{"formula": "calcite-type scandium borate", "xc": "r2SCAN+rVV10", "theoretical direct band gap [eV]": 4.838}
{"formula": "Ga2AlPAs2", "sg": "Imm2", "case": "+0.5% biaxial strain in the (001) plane", "xc": "PET-OMat-S (machine-learned potential)", "average volume per atom [Å³ per atom]": 22.8}
{"formula": "Cd2Hg3S3Se2", "sg": "R3m", "xc": "MACE-MPA-0 (machine-learned potential)", "average volume per atom [Å³ per atom]": 28.3}
{"formula": "In5Al3N8", "sg": "P3m1", "case": "+1.6% biaxial strain in the (0001) plane", "xc": "PET-OMat-S (machine-learned potential)", "strain energy [meV/atom]": 6.077, "average in-plane normal stress (+ tensile, − compressive) [GPa]": 4.187}
{"formula": "Sr2TiZrO6", "sg": "No. 123", "xc": "PET-OMAD-S+D3(BJ) (machine-learned potential)", "average volume per atom [Å³ per atom]": 12.7}
{"formula": "TaNb2P3", "sg": "Cm", "case": "Cm order with 50% unlike pairs", "xc": "GGA-PBEsol", "E_form [eV/atom]": -1.09}
{"formula": "ordered In0.75Ga0.25S", "sg": "No. 97", "case": "under 0.5 GPa pressure", "xc": "PET-OMat-S (machine-learned potential)", "average volume per atom [Å³ per atom]": 24.6}
{"formula": "Nb2Si3C3Sn2", "sg": "No. 156", "xc": "r²SCAN", "remark": "doubtful: it includes the strain energy of another functional's geometry", "E_form [eV/atom]": 0.42}
{"formula": "TaHf2V2N5", "sg": "R3m", "case": "at 4 GPa", "xc": "revTPSS", "average DOS within approximately ±0.2 eV of the Fermi level [states/eV per atom]": 0.601}
{"formula": "WTi3Si4", "sg": "No. 6", "case": "under 7.5 GPa pressure", "xc": "rVV10", "average volume per atom [Å³ per atom]": 14.1}
{"formula": "SrCaCo4As4", "sg": "No. 12", "xc": "SevenNet-0 (machine-learned potential)", "Hill-averaged shear modulus GH [GPa]": 16.22, "polycrystalline Young's modulus (Hill) [GPa]": 45.29}
{"formula": "PbSnO2", "sg": "P4/nmm", "xc": "PET-OMAD-S+D3(BJ) (machine-learned potential)", "average volume per atom [Å³ per atom]": 17.4}